We ran r2SCAN+SOC on Ca6ZrS8 (Fm-3m) and found that its linear spin-splitting coefficient of the conduction band is 0.00 eV Å.